Computed values

- IKO6Pd (space group P312, #149): r²SCAN+rVV10 largest Brillouin figure n⁷p²/ρv 235 10⁻⁹ m² s/kg, change of the mean refractive index with pressure 7.90 10⁻³ per GPa, largest stress-optic coefficient 22.88 per TPa, largest acousto-optic figure of merit for longitudinal sound 10.78 10⁻¹⁵ s³/kg
- cesium hydrogen sulfide (space group I4/m, #87): r²SCAN+rVV10 largest Brillouin figure n⁷p²/ρv 388.7 10⁻⁹ m² s/kg, change of the mean refractive index with pressure 38.49 10⁻³ per GPa, largest stress-optic coefficient 9.46 per TPa, largest acousto-optic figure of merit for longitudinal sound 32.7 10⁻¹⁵ s³/kg
- Cd3I3P (space group Pm, #6): r²SCAN+rVV10 largest Brillouin figure n⁷p²/ρv 1070.9 10⁻⁹ m² s/kg, change of the mean refractive index with pressure 30.25 10⁻³ per GPa, largest stress-optic coefficient 49.9 per TPa, largest acousto-optic figure of merit for longitudinal sound 58.41 10⁻¹⁵ s³/kg
- H2Rb2SeTe (space group Pmc2_1, #26): r²SCAN+rVV10 largest Brillouin figure n⁷p²/ρv 2223.5 10⁻⁹ m² s/kg, change of the mean refractive index with pressure 65.41 10⁻³ per GPa, largest stress-optic coefficient 44.1 per TPa, largest acousto-optic figure of merit for longitudinal sound 178.74 10⁻¹⁵ s³/kg
- KGaCr2O8 (space group C2/m): r²SCAN+rVV10 largest Brillouin figure n⁷p²/ρv 448 10⁻⁹ m² s/kg, change of the mean refractive index with pressure 22.76 10⁻³ per GPa, largest stress-optic coefficient 12.51 per TPa, largest acousto-optic figure of merit for longitudinal sound 23.99 10⁻¹⁵ s³/kg
- rock-salt rubidium fluoride (space group Fm-3m, #225): r2SCAN largest Brillouin figure n⁷p²/ρv 49.8 10⁻⁹ m² s/kg, change of the mean refractive index with pressure 9.55 10⁻³ per GPa, largest stress-optic coefficient 3.72 per TPa, largest acousto-optic figure of merit for longitudinal sound 2.94 10⁻¹⁵ s³/kg
- Ca2Cl2HgO2 (space group C2/m, #12): r²SCAN+rVV10 largest Brillouin figure n⁷p²/ρv 201 10⁻⁹ m² s/kg, change of the mean refractive index with pressure 9.89 10⁻³ per GPa, largest stress-optic coefficient 24.69 per TPa, largest acousto-optic figure of merit for longitudinal sound 8.41 10⁻¹⁵ s³/kg
- F6InTl (space group R-3, #148): r²SCAN+rVV10 largest Brillouin figure n⁷p²/ρv 86.2 10⁻⁹ m² s/kg, change of the mean refractive index with pressure 10.85 10⁻³ per GPa, largest stress-optic coefficient 16.23 per TPa, largest acousto-optic figure of merit for longitudinal sound 8.20 10⁻¹⁵ s³/kg